Simulation summary

dilithium naphthalenedicarboxylate(001) [P2_1/c, monoclinic] (H-terminated, with O beneath) was studied in r²SCAN+rVV10, where its calculated surface gap equals 2.64 eV.
The (101) surface of BaP4Te2 [Pnma] (ending in half a plane of Te over Ba) was studied in r²SCAN+rVV10, where its calculated surface gap equals 1.15 eV.
Within DFT (r2SCAN), a (10-12)-oriented surface of strontium hexaaluminate (SrAl12O19) (terminated by O (out of AlO), with a half-occupied layer of Al, AlO, O, 3 Al, Al2O8, O, 5 O, Sr, Al (out of AlO) and Al3O2 beneath) is found to have a calculated surface gap of 1.69 eV.
The (110) surface of BaCa4Cu2N4 [P4/ncc] (ending in half a plane of Ba over CuN2) was studied in DFT (r2SCAN), where its calculated surface gap equals 0.19 eV.
Within DFT (r2SCAN), MgVO3(111) [Cmcm, orthorhombic] (O-terminated, with O and MgV beneath) is found to have a calculated surface gap of 1.48 eV.
dipotassium trisulfide(110) [Cmc2_1, orthorhombic] (K-terminated, with S and S beneath) was studied in r²SCAN+rVV10, where its calculated surface gap equals 1.56 eV.
Within DFT (r2SCAN), yttrium orthotantalate(010) [P2_1/c, monoclinic] (O-terminated, with O and YTa beneath) is found to have a calculated surface gap of 3.27 eV.
strontium selenite(10-1) [P2_1/m, monoclinic] (Se-terminated, with 2 O beneath) was studied in DFT (r2SCAN), where its calculated surface gap equals 4.09 eV.
Within DFT (r2SCAN), magnesium hexafluorogermanate(0001) [R-3, rhombohedral] (terminated by a half-occupied layer of Mg, with 3 F beneath) is found to have a calculated surface gap of 5.97 eV.
The (001) surface of BeAlSiO4(OH) [P21/c] (ending in H over half a plane of O, BeO (out of BeSiO2), half a plane of Al, SiO (out of BeSiO2), half a plane of O, O and H) was studied in DFT (r2SCAN), where its calculated surface gap equals 3.76 eV.
Within DFT (r2SCAN), SrBiTaO6(10-12) [P-31c, trigonal] (terminated by 2 O, with O beneath) is found to have a calculated surface gap of 1.75 eV.
NaCdVO4(110) [Cmcm, orthorhombic] (O-terminated, with V, Na and 2 O beneath) was studied in DFT (r2SCAN), where its calculated surface gap equals 3.00 eV.